Computed values

O2 on monolayer ruthenium supported on platinum (111) with 1/4 monolayer of adsorbed oxygen
functional: the mean of r2SCAN and BEEF-vdW
barrier to O2 dissociation: 0.00 eV
reaction energy for dissociative O2 adsorption: -4.97 eV
Φ before O2 adsorption: 5.41 eV

oxygen adlayer on a Mo(110) slab at +6% strain with the second metal layer replaced by Nb
functional: PET-MAD (a learned potential)
adsorption energy ΔE_O at θ = 1/4 ML: -5.36 eV
adsorption energy of oxygen on increasing the coverage from 1/4 to 1/2 ML: -4.92 eV
O adsorption energy (θ = 1/2 → 1 ML): -4.36 eV
ν(O–surface) at 1/4 ML coverage: 405 1/cm

Si diffusion at the SiO2/Si(001) interface via the O–Si⁴⁺–O path (model A, hop around site 1, ∠Si–O–Si = 118° and 132°)
functional: HSE06
E_f (relative to the atom in c-Si): 4.81 eV
E_final − E_initial for the jump: -0.912 eV
activation energy for migration: 0.849 eV

formation of H3C–SiH2–SnH3 from SiH2 and H3C–SnH3 by insertion
functional: r2SCAN (Psi4)
insertion barrier height: -8.31 kJ mol⁻¹
reaction energy E_rxn: -284.21 kJ mol⁻¹
singlet–triplet gap of the inserting species: 47.08 kJ mol⁻¹